Simulation summary

Crystal & Space group & Case & Method & Remark & Result \\
\hline
reaction Ru(cyclo[CCHCHCHCH])(Cp)* → Ru(Cp)* + cyclo[CCHCHCHCH]* on Ru/Si-terminated CsCl-type RuSi(110) & - & - & r2SCAN+rVV10//rev-vdW-DF2 & the same calculation in rev-vdW-DF2 missed its lab check; the saddle has no imaginary mode on a rigid slab; the barrier may be too low, as DFT didn't follow the whole path & activation barrier from the adsorbed reactant 1.12 eV \\
neutral Ne atom interacting with a neutral La atom in vacuum & - & lowest electronic state found, classical scattering by the repulsive part of the potential, by centre-of-mass energy & scalar-relativistic Hartree-Fock & not checked against measurements & momentum-transfer cross section (at 100 eV) 3.57 Å²; momentum-transfer cross section (at 300 eV) 2.12 Å²; momentum-transfer cross section (at 1000 eV) 1.07 Å²; momentum-transfer cross section (at 3000 eV) 0.500 Å² \\
a-Si$_2$N$_2$O with NH$_2$, OH and NH surface densities of 1.7, 3.4 and 3.4 nm⁻² & - & reaction O-H* + Si2H6 → O-SiH3* + SiH4, 1.18 nm² cell & ωB97M-V//r2SCAN+rVV10 with a CCSD(T) cluster correction & r2SCAN+rVV10 missed its lab check on barriers; its edge-sharing tetrahedra may be unusually reactive; one patch of a glass that a learned potential made; the slab has a lower form & transition-state energy (relative to the separated reactants) 1.34 eV \\
Si(110) with H termination away from the reaction site & - & reaction GeH3C4H9(g) → GeH2C4H9* + H* (dissociative adsorption) at two bonded surface atoms (bare Si and bare Si), 1.25 nm² cell & RPBE//r2SCAN+rVV10 & r2SCAN+rVV10 missed its lab check on barriers & activation barrier (from the adsorbed state) 0.41 eV; transition-state energy (relative to the separated reactants) 0.61 eV; overall barrier (largest rise from any state to a later one) 0.61 eV \\
hexagonal La2O3 & P-3m1 & Si on La's site next to interstitial O, in its lowest form at each charge & hybrid DFT (HSE06) & not checked against measurements & lowest principal value of the elastic dipole (positive if it expands the crystal) (charge -1, Fermi level at the valence band top) -0.6 eV; middle principal value of the elastic dipole (positive if it expands the crystal) (charge -1, Fermi level at the valence band top) 4.0 eV; highest principal value of the elastic dipole (positive if it expands the crystal) (charge -1, Fermi level at the valence band top) 10.3 eV \\
amorphous SiO2 with 4.1 OH per nm² & - & reaction O-H* + MoO2Cl2 → O-MoO2Cl* + HCl at a full inhibitor layer of dichlorodimethylsilane (bound by SiMe2Cl2 + H* → SiC2H6Cl* + HCl; 2.8 per nm²), 1.45 nm² cell & rev-vdW-DF2//r2SCAN+rVV10 & not checked against measurements; one patch of a glass that a learned potential made; the slab has a lower form & transition-state energy (relative to the separated reactants) 0.57 eV; activation barrier (from the adsorbed state) 0.94 eV; reaction energy (from the separated reactants to the adsorbed products) 0.38 eV; reaction energy (from the separated reactants to the separated products) 0.39 eV \\
gas-phase reaction HfF4(C2H4) → HfF4 + C2H4 & - & - & CCSD(T)//PBE0-D3(BJ) & not checked against measurements & bond dissociation enthalpy at 298 K 29.8 kJ/mol \\
t-phase ZrO$_2$ (P42/nmc) with 3.12% Ca (cation-site basis) and 1.56% compensating O vacancies (O-site basis) & - & clamped to the polar phase's (111) plane at +1% biaxial strain, in its own lowest orientation, one quasi-random Zr31CaO63 cell & r2SCAN+rVV10 & this method missed its lab check & mean static permittivity (at fixed strain) 51.5; static permittivity normal to the film (at fixed strain, with its fourfold axis at about 55° to the film's normal) 36.3; lowest principal static permittivity (at fixed strain) 19.6; middle principal static permittivity (at fixed strain) 48.2; highest principal static permittivity (at fixed strain) 86.7 \\
Au6/Cu(100) & - & lowest form found, unreacted with the surface & r2SCAN+rVV10 & this method missed its lab check; a larger cell may hold a lower, longer shape & binding energy per atom against isolated adatoms (positive if bound) 0.14 eV; energy to detach one atom as an isolated adatom 0.15 eV; energy per atom relative to the bulk metal -0.09 eV; binding energy per atom against free atoms (positive if bound) 3.91 eV; energy to split into adsorbed clusters of 4 and 2 atoms 0.23 eV; energy to split into adsorbed clusters of 3 and 3 atoms 0.08 eV \\
the reaction N2H4* + Br* → NH2NH* + HBr* on W(110) & - & - & rev-vdW-DF2 & a lower path, on which other bonds change too, may exist & N-H distance in the transition state (breaking bond) 1.68 Å; H-Br distance in the transition state (forming bond) 1.56 Å; magnitude of the transition state's imaginary frequency (rigid slab) 362 cm-1; net Bader charge on the adsorbate in the transition state -0.54 e; zero-point correction to the forward barrier -0.23 eV \\
amorphous phase of In-Ga-Zn-O with 3:1:1 cation stoichiometry & - & Ga atom (neighbours O at 1.86, 1.87, 1.88 and 1.89 Å; nearest metal Ga at 2.98 Å; 3.97 Å from the defect) at an O vacancy holding one H (charge 0; as H on metal; the missing O was bonded to 2 In, 1 Ga and 1 Zn; nearest metals In at 2.0 Å, In at 2.1 Å, In at 2.5 Å, Zn at 2.6 Å and Ga at 3.2 Å) & HSE06 on r2SCAN geometries & not checked against measurements; a learned potential made the glass; this method's Ga and In couplings were 30 to 70% too small in two measured radicals; the isotropic part lacks core polarization; this form is never the stable one in HSE06 & isotropic ⁶⁹Ga hyperfine coupling 45.2 MHz; principal ⁶⁹Ga hyperfine value (smallest in size) 41.8 MHz; principal ⁶⁹Ga hyperfine value (middle in size) 42.0 MHz; principal ⁶⁹Ga hyperfine value (largest in size) 51.7 MHz \\
one Ne atom on free-standing monolayer h-BN with a single N vacancy & - & the relaxed defect's two sides differ, and one is called the upper, in its physisorption well on the upper side & r2SCAN+rVV10 & - & net spin moment 1 μB \\
amorphous InGaZnO4 & - & O atom (bonded to 1 In, 1 Ga and 1 Zn; 2.89 Å from the defect) at interstitial H (charge +1; as a hydroxyl; nearest metals Ga at 2.3 Å, Ga at 2.4 Å, Zn at 2.6 Å, Zn at 2.6 Å and Ga at 2.9 Å) & LAK on r2SCAN geometries & such values missed their lab check; a learned potential made the glass & quadrupole coupling C_Q of ¹⁷O 4.46 MHz \\
bare (0001) surface of α-Al$_2$O$_3$ & - & O atom (bonded to C, and to Al of the surface; accepting an H bond from O) of intact adsorbed acetylacetone (enol), coverage 0.73 per nm² & PBEsol ΔSCF on r2SCAN+rVV10 geometries & at best metastable, as a reacted form is lower; less sure, as electrons probably drifted into a level that the hole pulls down & core-level O 1s binding energy (from the vacuum level of the adsorbate-free surface, calibrated to one measured line) 538.01 eV; core-level O 1s binding-energy shift (relative to the substrate's own line) 2.54 eV \\
bare Co(0001) slab & - & reaction Mo(C6H6)2 → C12H11Mo* + H* (by C-H scission), 0.84 nm² cell & RPBE//r2SCAN+rVV10 & not checked against measurements; a structure isn't fully relaxed & reaction energy (from the separated reactants to the adsorbed products, with the surface annealed) 1.13 eV \\
amorphous In-Ga-Zn oxide (In:Ga:Zn = 2:1:2) & - & In atom (neighbours O at 2.05, 2.07, 2.13, 2.26, 2.27 and 2.45 Å; nearest metal Ga at 3.07 Å; 3.56 Å from the defect) at an O vacancy holding two H (charge +1; as two H on metals; the missing O was bonded to 3 In and 1 Zn; nearest metals In at 2.0 Å, Zn at 2.1 Å, In at 2.3 Å, In at 2.5 Å and Zn at 3.6 Å) & DFT (r2SCAN) & a learned potential made the glass; the structure isn't a minimum in HSE06; this method's Ga and In couplings were 30 to 70% too small in two measured radicals; the isotropic part lacks core polarization; this form is never the stable one in HSE06 & isotropic ¹¹⁵In hyperfine coupling -47.5 MHz; principal ¹¹⁵In hyperfine value (smallest in size) -46.6 MHz; principal ¹¹⁵In hyperfine value (middle in size) -47.6 MHz; principal ¹¹⁵In hyperfine value (largest in size) -48.2 MHz \\
hydroxylated wurtzite ZnO(0001) with 5.6×10¹⁴ cm⁻² bridging OH groups & - & reaction O-H* + SiMe3(NMe2) → O-SiMe3* + HNMe2 (first ligand exchange), 1.08 nm² cell & HSE06-D3(BJ)//r2SCAN+rVV10 & not checked against measurements; the polar slab has an unscreened field & reaction energy (from the separated reactants to the separated products) -1.12 eV; reaction energy (from the separated reactants to the adsorbed products, before desorption) -1.59 eV; desorption energy of the gaseous product 0.47 eV \\
reaction Ru(PhEt)(chd)* → Ru(cyclo[C(CHCH3)CHCHCHCHCH])(chd)* + H* on Ru(0001) precovered with 1.3 PhEt per nm² & - & 1.59 nm² cell, PhEt: ethylbenzene, chd: 1,3-cyclohexadiene & harmonic transition-state theory on RPBE//rev-vdW-DF2 & any barrier to entering the layer is left out; may be too fast, as any rise to the separated fragments isn't counted & log10 of the reaction probability per collision from the gas (300 °C, if the layer doesn't block it) -23.1 \\
MgO & - & point defect $\mathrm{Cl_{O}}$, charge +1, no free-carrier scattering, 1e20 defects/cm³ & r2SCAN + T-matrix and Boltzmann transport & this method missed its lab check on dopants that give free carriers; the defect's scattering is probably a little low & lattice thermal conductivity at 200 K 66.8 W/(m K); lattice thermal conductivity at 400 K 32.6 W/(m K); lattice thermal conductivity at 600 K 21.4 W/(m K) \\
pair of bare Ru(0001) and, as its reference, amorphous HfO$_2$ with 6.7 OH/nm² & - & initial uptake of tricarbonyl(trimethylenemethane)ruthenium after the inhibitor trimethoxy(propyl)silane (100 Pa; a full layer wherever it stays), precursor at 10 Pa & transition-state theory on r2SCAN+rVV10 (no better than guessing on published processes) & this method missed its lab check on sticking probabilities; first steps on ideal surfaces, not a film's selectivity; one patch of a glass that a learned potential made; this approach missed its lab check on selectivity; uptake on Ru(0001) may be too high & log10 of the uptake rate on Ru(0001) over that on HfO2 (150 °C) 14.7 \\
the gas-phase dissociative ionization e⁻ + W(tBu)Cl5 → W(tBu)Cl4⁺ + Cl + 2 e⁻ & - & - & PBE0-D3(BJ)//ωB97X-D3(BJ) & not checked against measurements; a ground state's spin is unsure & thermochemical threshold energy at 0 K 9.75 eV \\
dissociation of adsorbed CH$_2$CNH into CH$_2$CN* and H* on Si-terminated NiSi$_2$(111) & - & - & rev-vdW-DF2 & not checked against measurements & reaction energy (each species adsorbed separately) 0.42 eV \\
SiBrCl$_3$ adsorbed on the Si-terminated C54 TiSi$_2$(111) surface & - & - & optB88-vdW//rev-vdW-DF2 & the same calculation in rev-vdW-DF2 missed its lab check & adsorption energy (negative if bound) -0.53 eV; formation energy (against HCl(g), SiH4(g), HBr(g) and H2(g)) -3.73 eV \\
tetragonal (P42/nmc) Hf0.5Zr0.5O2 with Al on 6.25% of the cation sites, Ge on 3.12% of the cation sites and compensating vacancies on 1.56% of the O sites & - & stress-free, one quasi-random Zr15Hf14Al2GeO63 cell & HSE06 on r2SCAN+rVV10 geometries & not checked against measurements; the tetragonal cell is distorted, and is tetragonal only on average & highest filled level relative to the polar Pca21 phase's (aligned at the anions) 0.02 eV; lowest empty level relative to the polar Pca21 phase's (aligned at the anions) 0.40 eV \\
aqueous conversion of [Ta(C2H3O2)2(OH)3] (distorted pentagonal bipyramidal, singlet, ligand bound by 4 carboxyl O) to [Ta(C2H3O2)(C2H4O2)(OH)4] (octahedral, singlet, ligand bound by 2 carboxyl O, protonated at carboxyl O) & - & balanced by liquid water; ligand, in any protonation state: acetate & PBE0-D3(BJ)/SMD//B3LYP-D4 with no outer waters & not checked against measurements & standard Gibbs energy change at 25 °C 8.6 kJ/mol \\
hydrogen-passivated Ge(100)-2×1 surface with one hydrogen atom on each dimer atom & - & etch step (*Ge)2(*GeH)GeH + H2O(g) → (*Ge)2GeH(OH) + *GeH2 (H2O breaking the Ge-Ge dimer bond), 1.28 nm² cell & RPBE//r2SCAN+rVV10 & not checked against measurements & adsorption energy before reaction (negative if bound) 0.09 eV; reaction energy (from the separated reactants to the product) 0.45 eV \\
an extra Mg atom in amorphous MgAl2O4 & - & charge 0, mean over cells' lowest sites & DFT (r2SCAN) & not checked against measurements; a learned potential made the glass; charge or spin leaves the guest in some cells & solution energy (against bulk Mg) 1.06 eV; solution energy (against a free Mg atom) -0.65 eV \\
clean In$_2$O$_3$(111), bixbyite (D5_3) structure & - & reaction InCl3* + CH3CN(g) → InCl3(CH3CN)* at a top In atom (originally bonded to 5 O), 1.78 nm² cell & ωB97M-V//r2SCAN+rVV10 & not checked against measurements; a state may be metastable; the last uptake includes an O atom's return to its site & reaction energy of the ligand's uptake -0.52 eV \\
GaN (wurtzite), Sc content 33.3% of cation sites & - & (0001) film at +1% biaxial strain, one quasi-random Ga32Sc16N48 cell & DFT (PBEsol) & not checked against measurements & longitudinal sound speed along c at open circuit 6.76 km/s \\
polar orthorhombic (Pca21) HfO2 with Te on 12.5% of the cation sites & - & stress-free, one quasi-random Hf28Te4O64 cell, uniform polarization reversal through the tetragonal structure & DFT (LDA) & the same calculation in r2SCAN+rVV10 missed its lab check; the tetragonal structure is distorted; real films switch at far lower fields & intrinsic coercive field from the path's steepest slope (forward) 35.8 MV/cm; intrinsic coercive field from the path's steepest slope (backward) 25.2 MV/cm \\
Si–H bond cleavage in the silicon cluster model SiH(SiH$_3$)$_2$-H by HF$_2$⁻ in aqueous solution & - & 6 further explicit waters, etchant at 1 mol/L, associative path & r2SCAN-D4/SMD//B3LYP-D4 & this method missed its lab check & Gibbs energy of the reactant complex relative to the separated reactants (25 °C) 32.1 kJ/mol; Gibbs energy of the first transition state relative to the separated reactants (Si-F forms, 25 °C) 85.4 kJ/mol; Gibbs energy of the intermediate relative to the separated reactants (adduct, 25 °C) 72.3 kJ/mol; Gibbs energy of the second transition state relative to the separated reactants (Si-H breaks and H transfer, 25 °C) 79.4 kJ/mol; Gibbs energy of the product complex relative to the separated reactants (25 °C) -25.5 kJ/mol \\
an isolated pair of neutral Zn and Ge atoms & - & lowest electronic state found, relative to the separate atoms & scalar-relativistic MP2 & not checked against measurements & interaction energy (2 Å apart) 0.117 eV; interaction energy (2.2 Å apart) -0.317 eV \\